{"formula": "(101) surface of α-cristobalite SiO2 with 4.9 NH2 groups per nm²", "case": "band of the rock of NH2 bonded to Si (4 modes per cell) at the reacting site after the step N-H* + HfCl4 → N-HfCl3* + HCl, 1.6 nm² cell", "xc": "rev-vdW-DF2", "remark": "such values missed their lab check in r2SCAN+rVV10; one of several forms of this termination; the product may have lower forms; less sure, as it couples to atoms that were held", "intensity-weighted mean harmonic frequency [cm^-1]": 854}
{"formula": "Si(001)-2×1 with adsorbed H on all spectator sites", "case": "band of the B-Cl stretch of Cl bonded to B (mixed with the Si-B stretch of B bonded to two Cl and Si; one mode per cell) at the reacting site after the step BCl3(g) → BCl2* + Cl* (at the two atoms of one dimer (bare Si and bare Si)), 2.4 nm² cell", "xc": "rev-vdW-DF2", "remark": "the product may have lower forms", "harmonic vibrational wavenumber ν̃ [cm^-1]": 836}
{"formula": "β-Si3N4(0001) with 6.0 NH2/nm² and 6.0 NH/nm²", "case": "band of the bend of CH bonded to two C and Hf (the 4th highest in wavenumber of 5 such; 5 modes per cell) at the reacting site after the step N-H* + Hf(MeCp)2Me(OMe) → N-Hf(MeCp)2(OMe)* + CH4, 1.5 nm² cell", "xc": "r2SCAN+rVV10", "remark": "such values missed their lab check in r2SCAN+rVV10; the product may have lower forms", "intensity-weighted mean harmonic frequency [cm^-1]": 892, "vibrational wavenumber in the harmonic approximation with hydrogen exchanged for deuterium [cm^-1]": 698}